Calculated properties

Compound, Space group, Case, Functional, Result, observed
CaO, Cmmm, (201) surface, DFT (r2SCAN), γ_surf 0.57 J m-2, CaO (Fm-3m): mean surface energy = 1.31 J/m² (heat of solution)
Ti4N3, P2/c, (111) surface, DFT (r2SCAN), work function 3.01 eV, -
SnGe, P6_3mc, -, hybrid DFT (HSE06), V/N 28.7 Å3/atom, -
TiNi2Ga2, P-3m1, -, DFT (r2SCAN), "RMS Fermi velocity vF,rms 3.56 10⁵ m/s; plasma energy along the a direction 1.73 eV; Drude plasma frequency for E ∥ b 1.73 eV; c-axis plasma frequency 3.16 eV", -
AgBe2BTe4, I-42m, -, DFT (r2SCAN), V/N 23.5 Å3/atom, -
BaLu2PdO5, Pnma, -, DFT (r2SCAN), magnetization M 0.00 μ_B/atom, -
Zn9Ga4Te11, Pm, (31-1)-oriented surface, DFT (r2SCAN), γ_surf 0.34 J m-2, -
MgZrTe2IBr, P3m1, -, r2SCAN+rVV10, shear elastic modulus 14 GPa; E-modulus 35 GPa, -
Ca2TeBrCl, R3m, "gap: HSE06, wavelength: 190, period: 100, width: 30, height: 150", "Meep, on r2SCAN with the gap of HSE06", extinction ratio of the wire grid at 190 nm 35.9 dB; optical transmission through the wire-grid polarizer (WGP) at 190 nm 25 %, -
Na7Sr8Mg9, P-3m1, -, DFT (r2SCAN), V/N 37.4 Å3/atom, -
YGe2Si6O, R-3m, temperature: 300, "Boltzmann equation in PET-MAD, on a structure that the potential relaxed and DFT didn't", "isotropic average of the lattice thermal conductivity κl at room temperature from MLP-based BTE calculations 20.04 W/m-K; highest principal lattice thermal conductivity at room temperature from the Peierls–Boltzmann equation with a machine-learned force field 26.64 W/m-K; lowest directional lattice thermal conductivity at room temperature from the Boltzmann transport equation with a machine-learning interatomic potential 6.83 W/m-K; max/min LTC anisotropy at room temperature (MLIP-BTE) 3.90; mean lattice contribution to the thermal conductivity at room temperature with all elements monoisotopic (Boltzmann equation, machine-learnt potential) 21.90 W/m-K; MLIP-BTE average phonon linewidth normalized by frequency at room temperature 0.64 %", -
GeSbSe3, R-3, -, HSE06+D3, calculated smallest valence-to-conduction band separation at the same k-point 0.39 eV; density 5.66 g/cc; energy above the convex hull of competing phases 22 meV/atom, -